Calculated properties

| compound | case | theory | remark | work of cleavage in NiSi₂, interfacial layer retained at the interface [J/m2] |
|---|---|---|---|---|
| coincidence interface of Si-terminated NiSi2(111) with Si-terminated 3C-SiC(111) | 9:13 heterointerface supercell, azimuthal angle 13.9°, misfit strain of 2.9% and 2.9% accommodated in SiC | RPBE | not checked against measurements; an idealized interface | 1.73 |